When a neutral Te-on-Pd antisite defect (TePd) (site 3 of 5) in CrPd14Te (P4/mmm) (32-site supercell) is calculated with HISS (remark: doubtful), the net spin magnetization integrated over the cell is 7.676 μB.